First-principles data

[PBEsol] wurtzite AlN with Li on 4.17% of the cation sites and Hf on 8.33% of the cation sites, stress-free, one quasi-random Al42Hf4Li2N48 cell (remark: not checked against measurements): lattice constant a = 3.160 Å, lattice constant c = 5.003 Å
[one-shot HSE06 on r²SCAN+rVV10 orbitals and geometries] a free-standing (101) film of 2 cation layers cut from tetragonal (P42/nmc) Hf0.5Zr0.5O2, indexed on a 3.6 × 3.6 × 5.2 Å cell, Hf and Zr in alternate planes, in-plane lattice relaxed, with areas as cut, bare (remark: not checked against measurements; the film left that phase as it relaxed, and what it became depends on the search; the k-mesh can miss a band edge): ionisation energy (mean of both faces) = 8.52 eV, electron affinity (mean of both faces) = 2.62 eV, calculated band gap (counting any surface states) = 5.90 eV
[transition-state theory on HSE06-D3(BJ)//r²SCAN+rVV10] amorphous InGaZnO4 with 6.9 OH per nm², reaction O-H* + Hf(NMe2)4 → O-Hf(NMe2)3* + HNMe2 (Hf(NMe2)4 = tetrakis(dimethylamido)hafnium), 1.16 nm² cell, gas at 10 Pa (remark: r2SCAN+rVV10 missed its lab check on sticking probabilities; a lower path may exist; a lower, reacted state exists; one patch of a glass that a learned potential made; the slab has a lower form): Arrhenius activation energy of the reaction from the adsorbed state (250 °C) = 0.72 eV, log10 of the rate constant of the reaction from the adsorbed state in s⁻¹ (250 °C) = 6.5, log10 of the reverse rate constant in s⁻¹ (250 °C) = 5.8, log10 of the reaction probability per collision (250 °C) = 0.0
[r2SCAN] an O vacancy with added N near the interface of amorphous Al2O3 on amorphous In3GaZn2O8, 0.4 Å into the amorphous Al2O3 from interface 1 (remark: one site in one model; a lower structure may be missing; not checked against measurements): passivation reaction energy (negative if exothermic) exchanging atoms with N2 molecules (Fermi level at mid-gap of amorphous In3GaZn2O8) = 3.88 eV, passivation reaction energy (negative if exothermic) from NH3, releasing 3/2 H2 (Fermi level at mid-gap of amorphous In3GaZn2O8) = 4.87 eV
[rev-vdW-DF2 on r²SCAN+rVV10 geometries] amorphous Si₄₀C₄₄H₆₀ (SiC:H, [H] = 42 at.%), reaction Si-Si + H2 → Si-H + H-Si of one molecule with one Si-Si bond, at the bond with the most stable TS found (remark: barely checked against measurements; the glass is a bond-switching model; probably about 0.2 eV too low, to judge by coupled cluster on molecules): activation barrier (from the molecule's lowest state beside the bond) = 1.44 eV
[B2GP-PLYP-D3(BJ)//ωB97X-D3(BJ)] the gas-phase dissociative electron attachment e⁻ + SiH2(NEt2) → SiH(NEt2)⁻ + H (remark: not checked against measurements): thermochemical threshold energy at 0 K = 2.10 eV
[RPBE] Co at the Ir(111)/TiN(111) coincidence interface with N-terminated TiN, solute coverage 1 atom per 1.02 nm², 16:13 coincidence cell, 13.9° rotation, TiN strained 0.8% and 0.8% (remark: the same calculation in r2SCAN missed its lab check; an idealized interface, with no sites tried inside the TiN): Rice-Wang change in the work of separation per solute atom (negative if embrittling) (solute on the Ir fracture surface) = -0.98 eV
[LDA on r²SCAN+rVV10 geometries] a free-standing (110) film of 6 cation layers cut from tetragonal (P42/nmc) ZrO2, indexed on a 3.6 × 3.6 × 5.2 Å cell, with 2 × (O replaced by NH) on each face per 26 Å² cell (remark: not checked against measurements; it may have no barrier to the lower form; sensitive to the arrangement of H; only metastable): magnitude of the difference between its faces' vacuum levels = 0.01 eV